Computed values

r2SCAN+rVV10 run on MgHg2Se3 [Cmc2_1, No. 36], (010) slab finished: surface energy = 0.35 J/m²
r2SCAN+rVV10 run on AlBS3 [Cc, No. 9], (110) slab finished: surface energy = 0.38 J/m²